Simulation summary

formula & symmetry & case & functional & remark & result \\
\hline
rutile (TiO2) & - & titanium-site palladium, total magnetization (μB): 1 for q = -1, 2 for q = -2 & HSE06 hybrid DFT & a lower electronic state was found; depends on the cell's size; from an extrapolated curve; such barriers missed their lab check, and real ones can be far lower & classical electron capture barrier at charge -1 from the configuration coordinate diagram 0.01 eV \\
α-cristobalite SiO2(101) slab with 4.9 single Si–OH groups per square nanometer of surface & - & reaction Zn-O-H* + LaCp3 → Zn-O-La(C5H5)2* + CpH (next cycle's ligand exchange; following O-H* + ZnMe2 → O-ZnMe* + CH4 and then O-ZnMe* + H2O → O-Zn(OH)* + CH4; the grafted Zn is bonded to one O and one OH of the surface), 1.63 nm² supercell & transition-state theory on r2SCAN+rVV10 & this method missed its lab check on barriers; other bonds change too; the products lie above the transition state & base-10 logarithm of the forward reaction rate constant (s⁻¹) from the adsorbed complex at 100 °C 9.5; base-10 logarithm of the forward reaction rate constant (s⁻¹) from the adsorbed complex at 200 °C 10.3; base-10 logarithm of the forward reaction rate constant (s⁻¹) from the adsorbed complex at 300 °C 10.8; base-10 logarithm of the forward reaction rate constant (s⁻¹) from the adsorbed complex at 400 °C 11.1 \\
wet chemical oxidation of the Si-Ge bond in SiGe (cluster model Si(GeH3)(OH)2-GeH3) by aqueous H2O2 & - & one-step oxidation at an etchant concentration of 1 mol/L, without further explicit waters & ωB97M-V/C-PCM//B3LYP-D4 & this method missed its lab check & Gibbs free energy of the reactant complex relative to the separated reactants at 25 °C 24.5 kJ/mol; free-energy barrier relative to infinitely separated reactants, Si-O forms, Ge-O forms, Si-Ge breaks, O-O breaks, H transfer, 25 °C 134.3 kJ/mol; free energy of the product complex with respect to the isolated reactants at 25 °C -454.6 kJ/mol \\
non-crystalline In-Ga oxide of metal composition In:Ga = 2:1 & - & O atom (bonded to 2 In and 1 Ga; to 4 In without the defect; 2.20 Å from the defect) at interstitial H (charge -1; as a hydroxyl; nearest metals In at 2.5 Å, Ga at 2.7 Å, In at 2.8 Å, In at 2.8 Å and Ga at 2.9 Å) & r2SCAN meta-GGA & such values missed their lab check; a learned potential made the glass; it may ionize in a larger cell; metals trap two of the electrons, and in HSE06 such forms are almost never as stable as charge +1; includes a lasting rearrangement of the glass & nuclear quadrupole coupling constant C_Q of ¹⁷O 3.53 MHz; quadrupolar asymmetry 0.56 \\
the reaction MoF5* → MoF4* + F* on Si-terminated tetragonal MoSi2(112) precovered with 14.5 F per nm² & - & 1.24 nm² cell & rev-vdW-DF2 & this method missed its lab check on clean surfaces' barriers; the surface itself rearranges; the layer rearranges into a lower form than its reference; an adsorbed state may be short-lived; it may split as it lands; the layer has a lower arrangement that the search missed; counts from the reactant's rearranged layer; the top may be too high, as its layer is in a higher form than the reactant's; may include a further rebuilding of the surface & reaction barrier measured from the adsorbed reactant 1.60 eV \\
β-Si3N4(0001) with 6.0 × 10¹⁴ Cl/cm² and 6.0 × 10¹⁴ NH/cm² & - & etch step (*N)2(*NH)SiCl + HF(g) + H2O(g) → (*N)2SiClF + *NH2 + H2O(g) (HF breaking the Si-N back bond (to *NH), with H2O as the proton's relay), 1.50 nm² surface cell & r2SCAN+rVV10 & the path runs on past a lower adduct & product Si-F bond length (new bond) 1.64 Å; product N-H bond length (new bond) 1.01 Å \\
solid V(C12H18N)2 (C12H18N has SMILES c1c[cH-]c(CCN2CCCCC2)c1) & - & crystalline molecular solid, P21/c symmetry, primitive-cell Z = 2 & r2SCAN+rVV10//rev-vdW-DF2 & the same calculation in rev-vdW-DF2 missed its lab check on differences between like compounds & static-lattice sublimation energy 166.3 kJ/mol; ΔH_subl at 298 K (est., static energy less 2RT) 161.3 kJ/mol \\
non-crystalline Ga-Zn oxide of metal composition Ga:Zn = 1:1 & - & O atom (bonded to 1 Ga and 3 Zn; 3.03 Å from the defect) at interstitial H (charge +1; as a hydroxyl; nearest metals Ga at 2.4 Å, Ga at 2.5 Å, Zn at 2.8 Å, Zn at 2.8 Å and Ga at 3.0 Å) & r2SCAN meta-GGA & not checked against measurements; a learned potential made the glass; without the cell's charged background, about 0.2 eV higher per unit of positive charge; with the core hole its sign may differ & initial-state O 1s core-level binding energy shift relative to the O average in the defect-free film 0.34 eV; defect-induced initial-state shift in the O 1s binding energy of the same atom 0.19 eV \\
Zn(11-20) slab & P63/mmc & 15.7 Å slab, relaxed in the 1×1 cell, cut between atomic planes 1.30 Å apart, on one of the slab's two faces, for the outermost Zn atom & r2SCAN meta-GGA & may depend on the slab's thickness & outward relaxation relative to the bulk-terminated position -0.24 Å; minimum of 2 distinct lateral relaxations relative to the bulk site 1.14 Å; in-plane shift from the bulk-terminated position, upper of its 2 distinct values 1.24 Å; net Bader charge 0.01 e; d_min(Zn-Zn), lower of 2 distinct values 2.474 Å; shortest zinc–zinc separation, upper of 2 distinct values 2.478 Å \\
fluorinated α-Al2O3(1-102), with 8.2 terminal F and 8.2 bridging F per nm² & - & etch step *AlF + HF(g) → *AlF-F + H (on 1 O), where F is shared with Al and Al (HF splitting its H-F bond), at a site with one Al that starts bonded to O at 1.83, O at 1.85, O at 1.88, O at 1.94, O at 2.00 and F at 1.93 Å, 1.22 nm² cell & HSE06-D3(BJ)//r2SCAN+rVV10 & not checked against measurements; other bonds change too; the surface is metastable, as it has a lower form & energy of the product state with respect to the non-interacting reactants 0.60 eV \\
gas-phase intermediate on the protolysis route from MoOCl3 + N2H4 to MoO(NH2NH)Cl2 + HCl & - & doublet, whose only reacting bonds are the old H-N and the new Mo-N, off the path & PW6B95-D3(BJ)//ωB97X-D3(BJ) & not checked against measurements & relative enthalpy at 298 K (vs. separated reactants) -29.2 kJ/mol \\
rocksalt MgO & - & magnesium-site gallium neighboring oxygen-site nitrogen, lowest-energy configuration for each charge state & HSE06 hybrid DFT & the pair may not be bound; not checked against measurements & E(2+/+) - E_VBM 0.38 eV; dε(+2/+1)/dP, referenced to the VBM -21 meV/GPa; d[EC − ε(+2/+1)]/dP 85 meV/GPa \\
cubic diamond (C) & - & substitutional gold dopant, charge +1, spin 1, about C3v symmetry, nucleus: Au with 7 C at 1.90 to 2.52 Å, part of the defect and with the most spin & HSE06 hybrid DFT & transition-metal guests' couplings missed their lab check; the orbital term is left out, and may be large & isotropic part of the ¹⁹⁷Au hyperfine tensor -66.4 MHz; dipolar part T of the ¹⁹⁷Au hyperfine coupling (A∥ = a_iso + 2T) -22.0 MHz \\
zinc-blende SiGe & F-43m & interstitial Mn, an ordered alloy, charge +2, spin 5/2, about Td symmetry, nucleus: Si with 4 Ge at 2.40 Å, 4.63 Å from the atom with the most spin, mean of 12 alike & r2SCAN on HSE06 geometries & the isotropic part lacks core polarization & isotropic hyperfine constant a(²⁹Si) -1.59 MHz; anisotropic ²⁹Si hyperfine constant b (A∥ = a + 2b) -0.23 MHz \\
bilayer of HfSSe (S-Hf-Se from the bottom) with its upper layer shifted 7/12 of the cell's long diagonal from AbC CaB stacking & - & AbC AbC at 1/3, with sites lettered bottom first and anions capitalized & r2SCAN+rVV10 & not checked against measurements & stacking energy relative to AbC AbC 24.46 meV per unit cell; interlayer separation measured between the facing planes of atoms 3.244 Å; ΔV (top vacuum − bottom vacuum) -116.0 mV \\
Si & Fd-3m & Hf_Si at the perfect screw dislocation, Burgers vector 1/2⟨110⟩, line along ⟨110⟩, core structure: glide set, reconstructed with a double period, one defect per 15.4 Å of line & HSE06 on r2SCAN geometries & not checked against measurements & equilibrium charge state q at the dislocation core for EF = E_VBM + Eg/2 0.00 e; equilibrium charge state q in the bulk for EF = E_VBM + Eg/2 0.00 e \\